Simulation summary

Task: estimate the rev-vdW-DF2 result for the band of the Si-O stretch of OH bonded to Si (mixed with the bend of OH bonded to Si; motion of the slab's own bonds; the higher in wavenumber of 2 such; one mode per cell) at the reacting site after the step O-H* + O-HfCl3* → (O)2HfCl2* + HCl (earlier: HfCl4 binds at O-H and loses Cl as HCl) on amorphous SiO<sub>2</sub> with 4.1 OH/nm² (1.5 nm² surface cell) (remark: such values missed their lab check in r2SCAN+rVV10; one small patch, and a learned potential made the glass; the product may have lower forms).
Answer: ν̃_harm 1001 cm^-1

Q: What does RPBE//r2SCAN+rVV10 give for the reaction Hf(OCH3)2* + F* + Si(CH3)3(OCH3)(g) → Hf(OCH3)3* + SiF(CH3)3(g) at a top Hf atom (originally bonded to 5 F and 1 O) on amorphous HfO<sub>2</sub> with 6.7 F/nm² (1.19 nm² supercell) (remark: not checked against measurements; one patch of a glass that a learned potential made; the surface is metastable, as it has a lower form)?
A: The ligand-uptake reaction energy is -0.35 eV.

Task: estimate the transition-state theory on optB88-vdW//r2SCAN+rVV10 result for p-toluidine adsorbed on clean (111) facet of Cu (0.88 nm² slab cell, gas phase at 10 Pa) (remark: not checked against measurements).
Answer: lg θ<sub>eq</sub> for molecular adsorption at 250 °C, with no reactions considered -3.8

Task: estimate the PBEsol + harmonic transition-state theory on rescaled r2SCAN geometries and vibrations result for oxygen hopping between interstitial positions in tantalum(IV) carbide (TaC) (Fm-3m) (p(H<sub>2</sub>O) = p(H<sub>2</sub>) = 1 bar, assuming a dilute solution and no compound formation) (remark: not checked against measurements).
Answer: log₁₀[Φ/(atoms m⁻¹ s⁻¹)] at 100 °C -53.5, log₁₀[Φ/(atoms m⁻¹ s⁻¹)] at 400 °C -20.6 and log₁₀[Φ/(atoms m⁻¹ s⁻¹)] at 800 °C -5.2